Computed values

O vacancy with added H near the amorphous Al₂O₃/amorphous InGaZn₄O₇ interface, 0.1 angstroms inside the Al₂O₃ (amorphous) from interface 1 by DFT-r2SCAN (remark: one site in one model; a nearby site is lower; a lower state of another sort isn't counted; a lower structure may be missing; the passivant doesn't stay bonded at the defect; includes a wider rearrangement of the stack; not checked against measurements) -> binding energy (positive if bound) relative to interstitial H 4.5 Å into the amorphous Al₂O₃, Fermi level at the VBM of amorphous InGaZn₄O₇ -0.97 eV, binding energy versus interstitial H 4.5 Å into amorphous Al₂O₃, positive if bound, EF at the center of the a-InGaZn₄O₇ band gap -0.97 eV